Simulation summary

compound	symmetry	case	functional	remark	result
AgCl	P63mc, #186	-	rSCAN	doubtful: it includes the strain energy of another functional's geometry	relative energy (rocksalt phase = 0) 51.27 meV per atom
Cd2SnZnO4	Amm2, #38	under 2 GPa pressure	LDA	-	volume per atom 13.0 Å³/atom
tetragonal rutile VO2	-	-	RPBE	-	magnetization M 0.33 Bohr magnetons per atom
ScAlP2	P3m1, #156	-	PBE	-	electron effective mass m* 0.87 m0
NbMo	Pm-3m, #221	-	optB88-vdW	-	formation energy from the elements -0.13 eV per atom
SnGe2Se3	C2/m	+2.25% biaxial strain in the (010) plane	HSE06	doubtful: it includes the strain energy of another functional's geometry	E_strain 9.072 meV per atom
B4PN3	P-43m, #215	-	r2SCAN	-	volume per atom 7.3 Å³/atom
Zr3Al3C5	P63/mmc, #194	-	PET-MAD-S 1.6 (machine-learned potential)	-	volume per atom 12.2 Å³/atom
CdHgSTe	P3m1, #156	+2% equibiaxial strain in (0001)	PBE	-	volume per atom 32.4 Å³/atom
rhodochrosite (MnCO3)	-	-	LDA	-	magnetization M 0.00 Bohr magnetons per atom
CdZnO2	P-4m2, #115	cell parameters taken from MgZnO2	r²SCAN+rVV10	-	calculated bandgap 0.37 eV
Cr6GaPb	Pm-3, #200	-	PBE	-	volume per atom 13.5 Å³/atom